Simulation summary

Calculations on TaNb2PO10 [Pm] with r²SCAN yield a mean atomic volume of 15 A^3/atom.
Calculations on trigonal ordered SnSe1.25S0.75 [P3m1] with PBE+D3(BJ) yield a mean atomic volume of 24 A^3/atom.
Calculations on orthorhombic Al3As2Sb [Imm2] with PET-OMat-S (machine-learned potential) yield a mean atomic volume of 26 A^3/atom.
Calculations on Hg2TeS [P4/mmm] with PBE yield a mean atomic volume of 26 A^3/atom.
With EAM (force field), we obtain for tetragonal CoCuNi [I4mm] (-1% [110] uniaxial strain) a mean atomic volume of 11 A^3/atom.
With PBE, we obtain for tetragonal Hf2InO6Rb [I-42m] (pressurized to 4 GPa) a mean atomic volume of 13 A^3/atom.
With LDA, we obtain for trigonal PbTe2Zn [P3m1] a mean atomic volume of 27 A^3/atom.
Calculations on tetragonal ordered Hf0.5Zr0.5N [P4/nmm] with MACE-MPA-0 (machine-learned potential) yield a mean atomic volume of 12 A^3/atom.